formula & symmetry & method & remark & result & measured \\
\hline
W2MnB2 & P4/mbm & r²SCAN & - & largest atom-resolved magnetic moment 2.43 μB; saturation magnetisation μ_0M_s 0.00 T; absolute value of the spin polarization at E$_F$ 0.00 %; E(lowest non-FM order) − E(FM) -37 meV per magnetic atom & - \\
hafnium cobalt carbide (Hf$_4$CoC$_2$) & No. 63 & r²SCAN & - & largest atom-resolved magnetic moment 0.66 μB; saturation magnetisation μ_0M_s 0.00 T; absolute value of the spin polarization at E$_F$ 0.00 %; E(lowest non-FM order) − E(FM) -7 meV per magnetic atom & - \\
CuMgMnPtSe4 & P-3m1 & r2SCAN+rVV10 & the magnetic order is undecided & largest atom-resolved magnetic moment 4.38 μB; saturation magnetisation μ_0M_s 0.00 T; absolute value of the spin polarization at E$_F$ 0.00 %; E(lowest non-FM order) − E(FM) -149 meV per magnetic atom & - \\
uranium titanium carbide (U$_2$TiC$_2$) & No. 12 & r²SCAN & - & largest atom-resolved magnetic moment 1.09 μB; saturation magnetisation μ_0M_s 0.00 T; absolute value of the spin polarization at E$_F$ 0.00 % & - \\
intermetallic Mn$_4$Ni & No. 87 & r²SCAN & - & largest atom-resolved magnetic moment 3.73 μB; saturation magnetisation μ_0M_s 0.00 T; absolute value of the spin polarization at E$_F$ 0.00 %; E(lowest non-FM order) − E(FM) -132 meV per magnetic atom & - \\
mackinawite (iron(II) sulfide) & No. 129 & r2SCAN+rVV10 & - & largest atom-resolved magnetic moment 2.93 μB; saturation magnetisation μ_0M_s 0.00 T; E(lowest non-FM order) − E(FM) -368.8 meV per magnetic atom & FeS (hexagonal): ordered moment 4 μB (for Fe, neutron diffraction) \\
manganese scandium nitride (MnScN$_2$) & No. 12 & r²SCAN & the magnetic order is undecided & largest atom-resolved magnetic moment 3.22 μB; saturation magnetisation μ_0M_s 0.00 T & - \\
intermetallic CaMo & No. 11 & r²SCAN & - & largest atom-resolved magnetic moment 0.20 μB; saturation magnetisation μ_0M_s 0.02 T; absolute value of the spin polarization at E$_F$ 5 % & - \\
iron mononitride & No. 186 & r²SCAN & - & largest atom-resolved magnetic moment 3.23 μB; saturation magnetisation μ_0M_s 0.00 T; E(lowest non-FM order) − E(FM) -450 meV per magnetic atom & - \\
molybdenum(III) oxide & No. 70 & r2SCAN+U & - & largest atom-resolved magnetic moment 1.73 μB; saturation magnetisation μ_0M_s 0.00 T & - \\
intermetallic Y$_4$AgGa$_3$ & No. 74 & r²SCAN & the magnetic order is undecided & largest atom-resolved magnetic moment 0.11 μB; saturation magnetisation μ_0M_s 0.05 T; absolute value of the spin polarization at E$_F$ 24 % & - \\
iron platinum germanide (FePtGe$_2$) & No. 26 & r²SCAN & - & largest atom-resolved magnetic moment 2.13 μB; saturation magnetisation μ_0M_s 0.00 T; absolute value of the spin polarization at E$_F$ 0.00 %; E(lowest non-FM order) − E(FM) -26 meV per magnetic atom & - \\
cobalt tin fluoride (CoSnF$_7$) & No. 2 & r2SCAN+U+rVV10 & - & largest atom-resolved magnetic moment 2.97 μB; saturation magnetisation μ_0M_s 0.00 T; E(lowest non-FM order) − E(FM) -3 meV per magnetic atom & - \\
nickel hafnium oxide (Ni$_2$HfO$_5$) & No. 166 & r2SCAN+U & - & largest atom-resolved magnetic moment 1.77 μB; saturation magnetisation μ_0M_s 0.00 T; E(lowest non-FM order) − E(FM) -57 meV per magnetic atom & - \\
NaFe5O8 & P4332 & r2SCAN+U & - & largest atom-resolved magnetic moment 3.92 μB; saturation magnetisation μ_0M_s 0.39 T; E(lowest non-FM order) − E(FM) -263 meV per magnetic atom & - \\
Mg11Mn7V6O24 & P-4m2 & r2SCAN+U & - & largest atom-resolved magnetic moment 4.20 μB; saturation magnetisation μ_0M_s 0.41 T; E(lowest non-FM order) − E(FM) -124 meV per magnetic atom & - \\
CrAl$_4$Cu$_8$GeO$_{14}$ & No. 8 & r²SCAN & - & largest atom-resolved magnetic moment 2.33 μB; saturation magnetisation μ_0M_s 0.00 T; E(lowest non-FM order) − E(FM) -48 meV per magnetic atom & - \\
Cu2O(SeO3) & P-1 & r2SCAN+rVV10 & - & largest atom-resolved magnetic moment 0.60 μB; saturation magnetisation μ_0M_s 0.00 T; E(lowest non-FM order) − E(FM) -48.9 meV per magnetic atom & Cu2O(SeO3) (P213): ordered moment 0.61 μB (for Cu, total ordered moment per Cu, two-sublattice ferrimagnetic model, neutron powder diffraction), saturation moment per atom 0.151 μB (single crystal, 5 K, magnetometry) \\
scandium iron ruthenium boride (ScFeRu$_2$B$_2$) & No. 187 & r²SCAN & - & largest atom-resolved magnetic moment 3.18 μB; saturation magnetisation μ_0M_s 0.00 T; absolute value of the spin polarization at E$_F$ 0.00 %; E(lowest non-FM order) − E(FM) -99 meV per magnetic atom & - \\
intermetallic CoRh$_2$ & No. 136 & r²SCAN & - & largest atom-resolved magnetic moment 2.22 μB; saturation magnetisation μ_0M_s 1.18 T; absolute value of the spin polarization at E$_F$ 45 %; E(lowest non-FM order) − E(FM) 168 meV per magnetic atom & - \\
gallium chromium molybdenum telluride (GaCrMoTe$_4$) & No. 160 & r2SCAN+rVV10 & the magnetic order is undecided & largest atom-resolved magnetic moment 3.43 μB; saturation magnetisation μ_0M_s 0.19 T; absolute value of the spin polarization at E$_F$ 85 %; E(lowest non-FM order) − E(FM) -6 meV per magnetic atom & - \\
ZrMnGeN$_3$ & No. 5 & r²SCAN & - & largest atom-resolved magnetic moment 3.75 μB; saturation magnetisation μ_0M_s 0.00 T; absolute value of the spin polarization at E$_F$ 16 %; E(lowest non-FM order) − E(FM) -280 meV per magnetic atom & - \\
Cu2Au2TiO4 & R-3m & r2SCAN+U & the magnetic order is undecided & largest atom-resolved magnetic moment 0.30 μB; saturation magnetisation μ_0M_s 0.00 T; absolute value of the spin polarization at E$_F$ 0.00 %; E(lowest non-FM order) − E(FM) -1 meV per magnetic atom & - \\
iron zinc gallium germanide (FeZnGaGe) & No. 14 & r²SCAN & - & largest atom-resolved magnetic moment 0.57 μB; saturation magnetisation μ_0M_s 0.00 T; E(lowest non-FM order) − E(FM) -2 meV per magnetic atom & - \\